Calculated properties

At the ωB97M-V/C-PCM//B3LYP-D4 level, the Si(OH)2O(SiH2O) ring + OH⁻ reaction (aqueous, Si-O cleavage at Si(OH)2-O, strained SiO2 cluster model) (associative pathway, 3 additional explicit waters, etchant concentration 1 mol/L) (remark: this method missed its lab check; in ωB97M-V/SMD it lies below a neighboring minimum, so is no barrier from that side) shows a free energy of the Si–O bond-forming transition state TS1 relative to the isolated reactants at 25 °C of 6.5 kJ/mol and a ΔG(separated reactants → TS3) at 25 °C with 2 H transfers in TS3 of 1.3 kJ/mol.
At the transition-state theory on r2SCAN+rVV10 (no better than guessing on published processes) level, the initial uptake of tricarbonyl(trimethylenemethane)ruthenium after the inhibitor aniline (100 Pa; a layer with a one-molecule gap in each cell wherever it stays) on W(110) (clean) vs. a-SiO2 (4.1 OH nm⁻²) (gas-phase precursor at a pressure of 10 Pa) (remark: this method missed its lab check on sticking probabilities; first steps on ideal surfaces, not a film's selectivity; one patch of a glass that a learned potential made; the reference surface relaxed to a lower form; the slab has a lower form; this approach missed its lab check on selectivity; uptake on W(110) may be too high) shows a log10 of the W(110)/SiO2 uptake rate ratio at 150 °C of 7.6.
According to transition-state theory on optB88-vdW//r2SCAN+rVV10, the reaction O-H* + MoCl5 → O-MoCl4* + HCl at a full inhibitor layer of butyl(dimethylamino)dimethylsilane (bound by SiMe2(nBu)(NMe2) + H* → SiC6H15* + C2H7N; 2.7 per nm²), less one molecule per cell, on a-Al2O3 with an OH site density of 7.2 sites/nm² (1.11 nm² supercell, gas pressure 10 Pa) (remark: not checked against measurements; an unconfirmed saddle; one patch of a glass that a learned potential made; the reference layer relaxed to a lower form; the slab has a lower form; with estimated vibrations) has an Arrhenius activation energy referenced to the adsorbed state at 400 °C of 1.13 eV, a log10 of the surface reaction rate constant relative to the adsorbed state, k in s⁻¹, T = 400 °C of 4.7 and a lg of the reactive collision probability at the surface at 400 °C of -4.3.
At the r2SCAN+rVV10 level, adsorbed WF6 on the clean (001) surface of C54-TiSi2 (molecularly adsorbed at 0.64 per nm²) (remark: the thin slab distorts; the surface is metastable, as it has a lower form; at best metastable, as a reacted form is lower in r2SCAN+rVV10) shows a deformation energy of the surface of 0.70 eV, an E_def(adsorbate) of 6.11 eV, an interaction energy between the distorted adsorbate and distorted surface of -9.96 eV and a nonlocal dispersion component of E_ads of -0.46 eV.
According to HSE06 ΔSCF on r2SCAN geometries, an O atom (neighbours Zn at 1.89 Å (which has 4 O), Zn at 2.03 Å (4 O), Zn at 2.04 Å (3 O), In at 2.45 Å (6 O); 2.59 Å from the defect) at an O vacancy (charge 0; the missing O was bonded to 1 In and 3 Zn; nearest metals Zn at 1.6 Å, Zn at 1.8 Å, In at 1.9 Å, Zn at 2.5 Å and Ga at 3.3 Å) in a-InGaZnO4 (remark: not checked against measurements; a learned potential made the glass) has a ΔEB(O 1s) with respect to the pristine-film O average of -0.53 eV.
According to r2SCAN+rVV10, perovskite SrHfO3 with 1 Hf for Sr and 1 Sr vacancy in 8 formula units (lowest arrangement found, stress-free, space group Pmm2, pseudocubic axes a ≤ b ≤ c) (remark: not checked against measurements; includes local shifts around the defects) has a mean Hf polar displacement along the a axis of 0.000 Å, a mean Hf polar displacement along the b axis of 0.000 Å, a mean Hf polar displacement along the c axis of 0.098 Å and an ionic polarisation using formal charges of 11.7 μC/cm2.
At the r2SCAN+rVV10//rev-vdW-DF2 level, the reaction CH3CCH* → CH3CC* + H* on Si-terminated tetragonal MoSi2(112) (remark: not checked against measurements; the surface itself rearranges) shows a surface reaction energy ΔE, each adsorbate in its own cell of -0.35 eV.
At the transition-state theory on ωB97M-V//PBE0-D3(BJ) level, the gas-phase reaction ZrCl4 + HF → ZrFCl3 + HCl (remark: not checked against measurements; the reactants first form a complex; the barrier from the reactants' complex may be much higher) shows a lg(k′/s⁻¹) at 200 °C and 100 Pa coreactant partial pressure, pseudo-first-order of 3.5, a lg(k′/s⁻¹) at 300 °C and 100 Pa coreactant partial pressure, pseudo-first-order of 3.5 and a lg(k′/s⁻¹) at 400 °C and 100 Pa coreactant partial pressure, pseudo-first-order of 3.5.
According to r2SCAN-D4//ωB97X-D3(BJ), the product-complex minimum on the gas-phase potential energy surface for the protolysis Rh(CH2CHCH2)3 + HCl → Rh(CH2CHCH2)2Cl + CH3CHCH2 (multiplicity = 1) (remark: not checked against measurements) has a ΔH(298 K) relative to separated reactants of -104.1 kJ/mol.
At the r2SCAN+rVV10 level, tetragonal (P42/nmc) ZrO2 with Ga on 6.25% of the cation sites and Nb on 6.25% of the cation sites (stress-free, one quasi-random Zr28Ga2Nb2O64 cell) shows an average Bader charge of Ga of 2.00 e, an average Bader charge of Zr of 2.69 e, an average Bader charge of Nb of 2.87 e and an average Bader charge of O of -1.33 e.
At the PBEsol level, an oxygen–hydrogen defect pair (O_S–H_i) in 2H-MoS2 (C_3v-symmetric center with charge +1, 2H host at measured lattice parameters) shows a d(H–O) at the defect of 0.987 Å.
According to r2SCAN + SOC, Ag2CaGe2 [I4/mmm] (remark: not checked against measurements) has an EPC constant λ of 0.301, a λtr along the a axis of 0.302, a transport electron-phonon coupling constant λtr along c of 0.285 and an ω_log of 12.8 meV.
At the r2SCAN level, Al0.75Sc0.25N (wurtzite), Si content 6.25% of cation sites, compensating cation vacancies 2.08% of cation sites ((0001) layer biaxially strained by -3%, one quasi-random Al32Sc12Si3N48 structure, one polar domain) (remark: not checked against measurements) shows an e33 piezoelectric coefficient of 1.35 C m⁻², an e31 piezoelectric coefficient of -0.71 C m⁻², an e15 piezoelectric coefficient of -0.52 C m⁻² and an effective thin-film piezoelectric coefficient e31,f of -1.24 C m⁻².
At the RPBE//r2SCAN+rVV10 level, H2O adsorbed on a full inhibitor layer of aniline (bound by aniline → C6H6N* + ½ H2; 1.9 per nm²) on pristine Ru(0001) (A = 1.57 nm² per cell) (remark: r2SCAN+rVV10 missed its lab check on layers' densities and losses) shows an adsorption energy for molecular (undissociated) adsorption, negative if favorable of -0.13 eV.
At the scalar-relativistic CCSD(T) level, a pair of neutral Tc atoms in vacuum (lowest-energy electronic solution found, vs. two non-interacting atoms) (remark: not checked against measurements) shows a pair interaction energy at an interatomic distance of 1 Å of 179.2 eV, a pair interaction energy at an interatomic distance of 1.1 Å of 105.9 eV, a pair interaction energy at an interatomic distance of 1.2 Å of 61.50 eV, a pair interaction energy at an interatomic distance of 1.3 Å of 34.54 eV, a pair interaction energy at an interatomic distance of 1.4 Å of 17.91 eV and a pair interaction energy at an interatomic distance of 1.6 Å of 2.176 eV.
At the optB88-vdW//r2SCAN+rVV10 level, the reaction O-H* + HfCp2Me2 → O-Hf(C5H5)Me2* + CpH (HfCp2Me2 = bis(cyclopentadienyl)dimethylhafnium) at a full inhibitor layer of trimethoxy(propyl)silane (bound by Si(nPr)(OMe)3 + H* → SiC5H13O2* + CH4O; 2.5 per nm²), less one molecule per cell, on a-HfO2 with an OH site density of 6.7 sites/nm² (A = 1.19 nm² per cell) (remark: not checked against measurements; one patch of a glass that a learned potential made) shows an E(adsorbed products) − E(separated reactants) of -0.45 eV and an overall reaction energy, separated reactants to separated products of -0.11 eV.
At the transition-state theory on r2SCAN+rVV10 level, the reaction Si2H6(g) → Si2H5* + H* (dissociative adsorption) at the two atoms of one dimer (bare Si and bare Si) on clean Si(001)-(2×1) modelled with a four-dimer supercell (A = 1.18 nm² per surface cell) (remark: this method missed its lab check on barriers) shows a log10 of the rate constant in s⁻¹ from the adsorbed state at 800 °C of 11.6 and a log10 of the rate constant in s⁻¹ from the adsorbed state at 1000 °C of 11.6.
According to r2SCAN+rVV10, the reaction Mg* + 2 F* + CH3OH(g) → Mg vacancy + MgF(OCH3)(g) + HF(g) at a top Mg atom (originally bonded to 5 F) on MgF2(110) (surface area of 1.58 nm² per cell) (remark: this method missed its lab check on which materials etch) has a ΔE_rxn per atom removed (overall reaction) of 6.87 eV.
At the CCSD(T)//PBE0-D3(BJ) level, the gas-phase reaction Li(dmae) → Li + dmae (dmae: 2-dimethylaminoethoxo) (remark: not checked against measurements) shows a BDE_298 of 428.1 kJ/mol.
At the r2SCAN-D4//ωB97X-D3(BJ) level, the gas-phase ion-pair formation e⁻ + OsOF → OsF⁺ + O⁻ + e⁻ (remark: not checked against measurements) shows an Eth (thermochemical, 0 K) of 13.43 eV.
At the PBE0-D3(BJ)//ωB97X-D3(BJ) level, the reaction SiH3SiH(g) + e⁻ → SiH(g) + SiH3⁻(g) (remark: not checked against measurements) shows an Eth (thermochemical, 0 K) of 1.27 eV.
At the r2SCAN level, oxygen on the carbon sublattice at the C core of a basal 30° Shockley partial in SiC [P63mc] (4H polytype, Burgers vector 1/3⟨1-100⟩, line along ⟨11-20⟩, glide plane (0001), core structure: glide set, with its core atoms paired along the line, one defect per 12.3 Å of line) (remark: this method missed its lab check in Si) shows a defect–dislocation binding energy at midgap EF, q = 0 at the core and q = +2 in the bulk, positive for attraction of 3.80 eV, a segregation energy to the dislocation for charge state +1, sign chosen so that positive means attraction of 3.87 eV and a segregation energy to the dislocation for charge state 0, sign chosen so that positive means attraction of 4.87 eV.
According to HSE06 on r2SCAN geometries, an In atom (neighbours O at 2.14, 2.17, 2.18, 2.19, 2.24 and 2.32 Å; nearest metal Ga at 3.10 Å; 4.77 Å from the defect) at an O vacancy holding one H (charge 0; as H on metal; the missing O was bonded to 2 In and 1 Ga; nearest metals Ga at 1.6 Å, In at 2.2 Å, In at 2.7 Å, Ga at 3.1 Å and Ga at 3.4 Å) in amorphous In-Ga oxide (In:Ga = 1:2) (remark: a learned potential made the glass; this form is never the stable one in HSE06) has a s-projected atomic spin population (PAW sphere) of 0.003 electrons, a p component of the local spin magnetization in the PAW sphere of 0.002 electrons and an atomic d spin population ρd within the PAW radius of 0.001 electrons.
At the r2SCAN on r2SCAN+rVV10 geometries level, the reaction Si-O + H2O → Si-OH + H-O of one molecule with one Si-O bond in SiOₓ glass (x = 1.5, simulated as Si44O66) (for one 1.65 Å bond between the attacked Si (bound to 3 O, 1 Si) and the leaving O (bound to 2 Si, bond angle 121°), selected for a low-energy transition state) (remark: not checked against measurements; the glass is a bond-switching model) shows an E(pre-reaction complex) − E(empty glass) − E(free molecule) of -0.34 eV.